Computed values

compound, space group, system, functional, remark, result
trigonal Zr3S2Se4, P3m1, -, MACE-MPA-0+D3(BJ) (machine-learned potential), -, elastic stiffness constant C44 8.58 GPa; ν_VRH 0.233
trigonal Nb2WSe2Te4, P3m1, "neutral Se vacancy defect (Vac_Se) (site 2 of 2), pure-element reservoirs, 36-atom supercell", PET-OMAD-S (machine-learned potential), doubtful: it includes the strain energy of another functional's geometry, defect formation energy 3.7 eV
monoclinic Sc2S3(010) surface, C2/c, thickness t = 16.3 Å, r2SCAN+D3(BJ), -, ionization potential 5.9 eV
tetragonal Cs2InCl5, P4/mmm, "Br on the Cl site (Br_Cl) (6-fold site), 1/20 substitution", DFT-HSE06, -, calculated largest energy gap near the Fermi level 4.244 eV; calculated HOMO-LUMO gap 4.244 eV
anatase-type SnO2, I4_1/amd, "neutral O self-interstitial (O_i), Sn-rich environment, 30 atoms per supercell", SevenNet-0 (machine-learned potential), -, defect formation energy 4.5 eV
triclinic PdSiGe2P2, P1, -, BEEF-vdW, -, cell volume per atom 19 Å³/atom
orthorhombic Sc4Sn2S7N, Immm, dopants on mutually distant sites, DFT-PBEsol, "doubtful: the average over energy may be far from the value at the Fermi level itself, and can even change the other way", density of states N(E) averaged over approximately EF ± 0.4 eV 0.260 states/eV per atom
trigonal Sr3NbFe2O9, P-3m1, -, PBEsol+DMFT, -, maximum long-time d-shell magnetic moment in the paramagnetic phase 4.199 μB; largest equal-time local magnetic moment of any d shell 4.298 μB
Hf2NbAg, P4/mmm, "(110) surface, 4.8 Å film", DFT-PBEsol, -, work function 4.1 eV
orthorhombic Sr2Pt4Ga3As, C222, "neutral Ga vacancy defect (Vac_Ga) (5-fold site), pure-element reservoirs, 30-atom supercell", SevenNet-0 (machine-learned potential), doubtful: it relaxed to a cell whose proportions differ from the given one's by over 8%, defect formation energy 2.0 eV
rutile GeO2, P42/mnm, "Se substituting for O, 1 in 32", DFT-PBEsol, -, substitution energy 6.5 eV
CuSbTe, Pnma, "(010) surface, 8.6 Å film", MACE-MPA-0 (machine-learned potential), -, specific surface energy 0.3 J/m2
rhombohedral LaYO3(10-11) surface, R-3, thickness t = 9.8 Å, DFT-PBEsol, -, electron affinity χ 1.1 eV
HfTiMoNi, -, "slab cut parallel to the (110) plane, around 9 Å in thickness", DFT-PBEsol, -, work function 4.4 eV
tetragonal SrPd2P4, I4/mmm, -, PET-OMAD-S (machine-learned potential), -, bulk modulus K 103 GPa
orthorhombic Cd2Zn3S3Se2, Imm2, "neutral Cd vacancy defect (Vac_Cd) (next to 4 S), pure-element reservoirs, 30-atom supercell", PBEsol+D3, doubtful: it includes the strain energy of another functional's geometry, defect formation energy 4.2 eV